near-interface Si dangling bond with three C neighbours in SiO<sub>2</sub> on the polar 4H-SiC surfaces, 0.8 Å into the 4H-SiC from interface 1, the Si face, (0001), of 4H-SiC against SiO2, total charge 0, reaction: Si• + H2 → Si-H + H by HSE (remark: one path at one site in one model; this method missed its lab check) => ΔE(∞), reactants and products each at infinite separation 0.91 eV
a Si dangling bond (backed by three O) near the interface of SiO2 on Si(001) (model 3), 3.6 Å into the amorphous SiO2 from interface 2, total charge 0, reaction: Si• + HF → Si-F + H by RPBE (remark: one path at one site in one model; not checked against measurements) => ΔE(∞), reactants and products each at infinite separation -0.68 eV
silicon dangling bond with back bonds to two oxygen atoms and one silicon atom near the interface of SiO<sub>2</sub> with Si<sub>0.75</sub>Ge<sub>0.25</sub>(110) strained to match the silicon lattice, 1.4 Å into the amorphous SiO2 from interface 1, total charge 0, reaction: Si• + H2 → Si-H + H by r²SCAN (remark: one path at one site in one model; the same calculation in HSE06 missed its lab check) => ΔE(∞), reactants and products each at infinite separation 0.85 eV
silicon dangling bond back-bonded to three silicon atoms near the interface of Al<sub>2</sub>O<sub>3</sub> with Si(001), 0.9 Å into the Si from interface 1, the upper (001) face of Si against Al2O3, total charge 0, reaction: Si• + H2 → Si-H + H by r2SCAN+rVV10 (remark: one path at one site in one model; the bonds that change differ from those named; the same calculation in HSE06 missed its lab check) => ΔE(∞), reactants and products each at infinite separation 1.48 eV